{"formula": "amorphous mixed oxide of indium, gallium and zinc in the atomic proportions 3:2:1", "case": "O atom (bonded to 2 In and 1 Ga; 2.79 Å from the defect) at interstitial H (charge -1; as H on metal; nearest metals In at 1.8 Å, In at 1.9 Å, Zn at 3.0 Å, In at 3.2 Å and Ga at 3.2 Å)", "xc": "HSE06 on r2SCAN geometries", "remark": "such values missed their lab check; a learned potential made the glass; usually not the lowest form at this charge; includes a lasting rearrangement of the glass", "¹⁷O C_Q [MHz]": 4.88}
{"formula": "a-GaZnO (Ga:Zn = 1:2)", "case": "O atom (neighbours Ga at 1.84 Å (which has 4 O), Zn at 1.91 Å (4 O), Ga at 1.94 Å (5 O)), undefected host, quenched structure no. 4", "xc": "HSE06 ΔSCF on r2SCAN geometries", "remark": "not checked against measurements; a learned potential made the glass", "O 1s core-level binding energy shift relative to the O average in the defect-free film [eV]": -0.12}
{"formula": "hydroxylated α-Al₂O₃(0001) with a bridging OH density of 15.3 nm⁻²", "case": "band of the antisymmetric deformation of CH3 bonded to Si (4 modes per cell) at the reacting site after the step O-H* + O-SiMe2(NMe2)* → (O)2SiMe2* + HNMe2 (earlier: SiMe2(NMe2)2 binds at O-H and loses NMe2 as HNMe2), slab model with a cell area of 1.4 nm²", "xc": "r2SCAN+rVV10", "remark": "not checked against measurements; the product may have lower forms", "infrared intensity per cell for polarization perpendicular to the surface [km/mol]": 2.6}
{"formula": "cubic Cu (copper)", "sg": "Fm-3m", "case": "(111) cleavage with Sn replacing Cu atoms at the fracture plane, 18.09 Sn atoms/nm² (1 per primitive in-plane cell), charge-neutral supercell, cleaved between atomic layers 2.06 Å apart", "xc": "DFT-r2SCAN", "traction at a rigid opening displacement of 2.2 Å [GPa]": 2.25}
{"formula": "surface reaction CO₂* → CO* + O* on NiSi (111), Ni/Si-terminated, carrying 8.6 CO per nm² beforehand", "case": "periodic surface cell of 1.16 square nanometres", "xc": "r2SCAN+rVV10//rev-vdW-DF2", "remark": "the same calculation in rev-vdW-DF2 missed its lab check on clean surfaces' barriers; the layer rearranges into a higher form than its reference, and a lower one may exist", "activation energy (Ea) relative to the adsorbed reactant state [eV]": 0.49}
{"formula": "vitreous Y₂O₃", "case": "one triplet O2 molecule, at the migration bottleneck of one glass model, centred 1.6 Å from the nearest atom before gas insertion, tightest contact 2.18 Å from guest O to host O", "xc": "transition-state theory on r2SCAN+rVV10", "remark": "not checked against measurements; a learned potential made the glass; bonds of the glass change; the search can miss sites where the gas takes an electron or reacts; for the intact gas, which may also react with the glass; the gas reacts beyond the saddle; counted from a lower form of the glass; the gas is partly an ion, which semilocal DFT favours; some of the gas's spin passes to the glass; one of the path's saddles is unconfirmed, so the barrier may be too low; a lower path may be missing; uncertain by an order of magnitude or more; a real film may be far more permeable", "decimal logarithm of the permeability P (mol m⁻¹ s⁻¹ Pa⁻¹) of that simulation cell in the dilute-gas limit at 25 °C": -59.1, "decimal logarithm of the permeability P (mol m⁻¹ s⁻¹ Pa⁻¹) of that simulation cell in the dilute-gas limit at 200 °C": -43.2, "decimal logarithm of the permeability P (mol m⁻¹ s⁻¹ Pa⁻¹) of that simulation cell in the dilute-gas limit at 400 °C": -35.1}
{"formula": "HCOOH adsorbed on Ru(10-15) precovered with 1.8 (EtCp) per nm²", "case": "1.69 nm² cell", "xc": "RPBE//rev-vdW-DF2", "remark": "the same calculation in rev-vdW-DF2 missed its lab check on clean surfaces; an adsorbed state may be short-lived; the clean surface's cell may differ in width", "E_ads − E_ads(clean surface), positive if weaker [eV]": 0.17}
{"formula": "c-boron nitride", "case": "B-site Mg complexed with a N vacancy, energetically preferred configuration in each charge state", "xc": "DFT-HSE06", "remark": "not checked against measurements", "Ω_rel for q = -1 with EF at the valence-band maximum [Å³]": 6.1, "relaxation volume for q = -1, EF at the CBM [Å³]": 5.6, "(dE_f/dε_∥)_min over orientations, (001) biaxial strain, tension positive, q = -1, EF = E_VBM [meV/%]": -300, "upper bound over defect orientations of the formation energy change per unit tensile biaxial strain in the (001) plane, charge -1, Fermi level at VBM [meV/%]": -121, "lowest slope of formation energy vs. tensile strain among defect orientations, uniaxial stress along [110], charge -1, Fermi level at the valence band maximum [meV/%]": -209, "maximum strain derivative of the defect formation energy over orientations, uniaxial tension along [110], charge state -1, Fermi level at the VBM [meV/%]": -38}
{"formula": "a Si dangling bond (backed by two Si and one O) near the interface of HfO2 on Si(001)", "case": "0.4 Å into the Si from interface 1, the upper (001) face of Si against HfO2, total charge 0, reaction: Si• + NH3 → Si-NH2 + H", "xc": "HSE06 + transition-state theory with a kT/h prefactor", "remark": "one path at one site in one model; the bonds that change differ from those named; the released atom ends up bonded, not free; the products have a lower arrangement; not checked against measurements", "log10 of the reverse-reaction rate per second with zero-point vibrational energy correction, 125 °C": 8.3, "log10 of the reverse-reaction rate per second with zero-point vibrational energy correction, 400 °C": 10.4}
{"formula": "α-cristobalite SiO2(101) with 4.9 single silanols per nm²", "case": "band of the Hf-O stretch of OH bonded to Hf (mixed with the bend of OH bonded to Hf; the 2nd highest in wavenumber of 3 such; one mode per cell) at the reacting site before the step Hf-O-H* + SiH(NMe2)3 → Hf-O-SiH(NMe2)2* + HNMe2 (earlier: HfCl4 binds at O-H and loses Cl as HCl, then H2O replaces the grafted group's Cl with OH, releasing HCl (three times)), 1.6 nm² cell", "xc": "r2SCAN+rVV10", "remark": "not checked against measurements; less sure, as it couples to atoms that were held", "infrared intensity per cell for polarization perpendicular to the surface [km/mol]": 1.0}
{"formula": "Cu(Me-amd) adsorbed on Al-terminated θ-CuAl2(001) precovered with 2.7 CH3CH(CH2)CH3 per nm²", "case": "1.46 nm² cell, Me-amd: N,N'-dimethylacetamidinate", "xc": "RPBE//rev-vdW-DF2", "remark": "the same calculation in rev-vdW-DF2 missed its lab check on clean surfaces; the surface itself rearranges; the search may have missed a lower arrangement of the layer", "adsorption energy E_ads (negative = bound) [eV]": -2.48}
{"formula": "O vacancy with 2 La in place of 2 Hf beside it near the interface of amorphous HfO2 on monolayer MoS2", "case": "a-HfO₂ side of interface 1, d = 1.1 Å", "xc": "TASK", "remark": "one site in one model; shallow levels aren't counted; the defect moves or rebonds away from this site; a nearby site is lower; a lower state of another sort isn't counted; includes a wider rearrangement of the stack", "stable charge q (EF at the ML MoS₂ VBM) [e]": 1, "charge state with the lowest formation energy for EF at the CBM of ML MoS₂ [e]": 0.00}
{"formula": "silicon–oxygen bond rupture in a cluster model of P2O5–SiO2 glass, Si(OH)₃-OPO(OH)₂, on reaction with the H₂F₃⁻ anion in aqueous media", "case": "associative alternative to the lowest reaction path identified, at 1 M etchant with 3 more explicit waters", "xc": "ωB97M-V/C-PCM//B3LYP-D4", "remark": "this method missed its lab check", "Δ‡G at 25 °C (greatest increase from the reactants or any preceding local minimum) [kJ/mol]": 49.6}
{"formula": "formation of SiCl* and Cl* from adsorbed SiCl₂ on (010)-oriented ScSi with Sc/Si surface termination (Miller indices for c < a < b)", "xc": "harmonic transition-state theory on rev-vdW-DF2", "remark": "this method missed its lab check on barriers; a bond is so stretched that an adsorbate may be little more than its pieces; the saddle is mainly another motion than the bond's breaking", "lg(k_rev/s⁻¹) at 300 °C, site-normalised, unit coverages": 2.2}
{"formula": "Σ9 (771)/(-5-57)[1-10] asymmetric tilt grain boundary in rock-salt MgO", "xc": "DFT-r2SCAN", "remark": "not checked against measurements", "EGB [J/m2]": 2.674, "ΔV/A [Å]": 0.63}
{"formula": "F- and NH-bearing amorphous Si₃N₄, restructured, with 0.9 HF/nm² adsorbed", "case": "in-plane supercell area: 1.16 nm2", "xc": "r2SCAN+rVV10", "remark": "a rebuilt layer, which a real surface needn't reach; one patch of a glass that a learned potential made", "mean atoms-in-molecules (AIM) charge by Bader partitioning for added F with Si coordination number 1 [e]": -0.90, "mean F-Si bond length for added fluorine bonded to 1 Si [Å]": 1.572}
{"formula": "the reaction Al(CH3CH(CH2)CH3)3* → Al(CH3CH(CH2)CH3)2* + CH3CH(CH2)CH3* on Al/Cu-terminated η2-CuAl(001) (axes b < c < a)", "xc": "harmonic transition-state theory on r2SCAN+rVV10//rev-vdW-DF2", "remark": "the same calculation in rev-vdW-DF2 missed its lab check on barriers; a pose with a barely broken bond is lower", "lg(k_fwd/s⁻¹) at 200 °C": 10.0, "lg(k_fwd/s⁻¹) at 300 °C": 10.4, "lg(k_fwd/s⁻¹) at 400 °C": 10.7}
{"formula": "gaseous Mo(PF3)3", "case": "name: tris(trifluorophosphine)molybdenum", "xc": "binary-encounter-Bethe (BEB) theory on G0W0 levels//ωB97X-D3(BJ)", "remark": "not checked against measurements", "total electron ionization cross section at 10 eV [Å²]": 0.536, "total electron ionization cross section at 12 eV [Å²]": 1.41, "total electron ionization cross section at 15 eV [Å²]": 2.85, "total electron ionization cross section at 20 eV [Å²]": 6.46, "total electron ionization cross section at 30 eV [Å²]": 13.6, "total electron ionization cross section at 50 eV [Å²]": 20.7}
{"formula": "Hf adatom on a free-standing 1T-TiS₂ monolayer containing a single top-layer S vacancy", "case": "at its energetically most favourable site", "xc": "r2SCAN+rVV10", "remark": "the atom pulls one of the sheet's from its place", "vertical displacement from the sheet midplane, upward positive [Å]": 1.39, "q_Bader(Hf) [e]": 1.90, "atomic moment of hafnium by Hirshfeld analysis [μB]": 0.11, "total magnetic moment [μB]": 4, "minimum Hf–S distance [Å]": 2.29, "minimum Hf–Ti distance [Å]": 3.04}
{"formula": "gas-phase ligand exchange Rh(Me-amd)(CO)2 + Si2H6 → RhH(CO)2 + CH3NC(CH3)N(CH3)SiH2SiH3", "case": "Me-amd: N,N'-dimethylacetamidinate", "xc": "ωB97X-D3(BJ)", "entropy of activation at 298 K with respect to the free reactants (singlet channel, 1 bar standard state) [J/(mol K)]": -180.9, "ZPE(TS) − ΣZPE(isolated reactants) for the singlet path [kJ/mol]": 7.6}
{"formula": "bare In₀.₅Ga₀.₅As(110) slab", "case": "etch step *Ga + *AsH2 + HF(g) → *Ga-F + AsH3(g) (HF turning AsH2 into AsH3, with its F going to Ga; once the site has reacted with 2 HF), lateral cell size: 1.46 nm²", "xc": "r2SCAN+rVV10", "remark": "its k-points omit Γ, so the gap may be too wide; the alloy is an ordered stand-in", "theoretical band gap of the thin slab before the reaction step, including surface states [eV]": 1.69, "theoretical post-step slab gap (thin slab, incl. surface states, free of gaseous products) [eV]": 1.64}
{"formula": "Si(100)-(2×1), with one H on each dimer atom", "case": "reaction Si-H* + TaF5 → Si-TaF4* + HF (ligand exchange on a hydrogen-ended surface), 1.18 nm² cell", "xc": "r2SCAN+rVV10", "remark": "its k-points omit Γ, so the gap may be too wide", "slab LUMO energy relative to vacuum after the reaction step (any gaseous product removed) [eV]": -3.76}
{"formula": "zinc blende ZnS(110), unpassivated", "case": "etch step *SH + *SH → *S + H2S(g) (H2S forming from SH and a neighbouring SH; once the site has reacted with 2 HCl), in-plane supercell area: 1.22 nm2", "xc": "HSE06-D3(BJ)//r2SCAN+rVV10", "remark": "not checked against measurements; a higher saddle may lie on the way; a spin crossing wasn't calculated; other bonds change too; the initial surface may have a lower form; the path doesn't form the gaseous product; the saddle covers only a later part of the step; the saddle covers only part of the step", "energy barrier of the back reaction from the adsorbed products [eV]": 0.95}
{"formula": "bare Pt(111) surface", "case": "O atom (in O2; bonded to O, and to 2 Pt of the surface) of reacted O3 (split into O2 (on Pt) and O (on Pt)), surface concentration Γ = 0.94 nm⁻²", "xc": "r2SCAN on r2SCAN+rVV10 geometries", "remark": "other products may be lower", "net Bader charge of the oxygen atom in the ground state [e]": -0.35, "O Bader charge (core-hole state, incl. hole charge) [e]": -0.31, "number of electrons gained by the adsorbate on core-hole formation from Bader analysis, which overestimates the charge transfer": 0.89}
{"formula": "orthorhombic MgZnO₂ (Pmc2₁) doped with Mo at 3.12% of the Mg sites, i.e. 6.6×10²⁰ Mo per cm³", "case": "ordered alloy, periodic array of neutral dopants, at the undoped r2SCAN lattice, site symmetry 1", "xc": "DFT-r2SCAN", "remark": "not checked against measurements; another form is close in energy, and other methods may prefer it", "shift of the Fermi level relative to the conduction band edge due to spin-orbit coupling (rigid-band undoped host, same electron count) [eV]": 0.000}
{"formula": "aluminum and tungsten co-doped ZrO₂, antipolar orthorhombic phase (Pbca), at 12.5% and 6.25% of cation sites, respectively", "case": "zero external stress, random alloy modelled by one Zr₂₆Al₄W₂O₆₄ SQS", "xc": "HSE06 on r2SCAN+rVV10 geometries", "remark": "not checked against measurements", "theoretical E_gap (counting any defect levels) [eV]": 3.49}
{"formula": "a-InGaO (In:Ga = 1:5)", "case": "O atom (bonded to 1 In and 2 Ga at 1.83 to 2.13 Å), undefected host, quenched structure no. 7", "xc": "LAK on r2SCAN geometries", "remark": "such values missed their lab check; a learned potential made the glass; the sign means little, as η is near 1", "¹⁷O C_Q [MHz]": -3.79}
{"formula": "hexagonal wurtzite AlN with a cation-site Si fraction of 2.08% and an anion-site C fraction of 2.08%", "case": "fully relaxed, one Al₄₇SiCN₄₇ SQS, uniform switching through the layered hexagonal (P6_3/mmc) structure", "xc": "HSE06 on r2SCAN+rVV10 geometries", "theoretical E_gap (at the transition state) [eV]": 4.58}
{"formula": "alpha-quartz germanium dioxide", "case": "O-site S, overall spin moment 0 μB when the defect charge is +2, 1 μB when it is +1, metastable arrangement when it is +1", "xc": "r2SCAN + one-dimensional multiphonon theory with HSE06 coupling", "remark": "it has rearranged away from the named sites; the same atoms are lower as another defect; the carrier changes its orbital on the way; from an extrapolated curve; other routes probably dominate; near or past the s-wave limit, so it only shows fast capture; such values missed their lab check badly, and real capture can be far faster", "electron trapping cross-section at 300 K, direct multiphonon mechanism, trap charge +2 before capture [cm²]": 2.2e-13}
{"formula": "clean tantalum (110) surface", "case": "ordered monolayer of the thiol C11H24S (R-SH → RS* + ½ H2, R = undecyl), packing density 5.21 molecules/nm², 2 per supercell", "xc": "rev-vdW-DF2", "remark": "not checked against measurements", "energy change per molecule on reaction of the gas with the uncoated surface (negative if energy is released) [eV]": -3.44, "monolayer formation energy per unit area from the uncoated surface and the gas (negative if favourable) [eV/nm²]": -17.9, "bare-surface work function Φ0 [eV]": 5.06}
{"formula": "the gas-phase dissociative ionization e⁻ + TeMe(OSiMe3) → Te(OSiMe3)⁺ + CH3 + 2 e⁻", "xc": "CCSD(T)//ωB97X-D3(BJ)", "remark": "not checked against measurements", "thermodynamic energy threshold E_thr at 0 K [eV]": 10.14}
{"formula": "cubic boron arsenide", "sg": "F-43m", "case": "As-site Si complexed with a B vacancy, energetically preferred configuration in each charge state", "xc": "DFT-HSE06", "remark": "not checked against measurements", "Ω_rel for q = -1 with EF at the valence-band maximum [Å³]": -3.5, "relaxation volume for q = -1, EF at the CBM [Å³]": -2.4, "(dE_f/dε_∥)_min over orientations, (001) biaxial strain, tension positive, q = -1, EF = E_VBM [meV/%]": 11, "upper bound over defect orientations of the formation energy change per unit tensile biaxial strain in the (001) plane, charge -1, Fermi level at VBM [meV/%]": 122, "lowest slope of formation energy vs. tensile strain among defect orientations, uniaxial stress along [110], charge -1, Fermi level at the valence band maximum [meV/%]": -41, "maximum strain derivative of the defect formation energy over orientations, uniaxial tension along [110], charge state -1, Fermi level at the VBM [meV/%]": 80}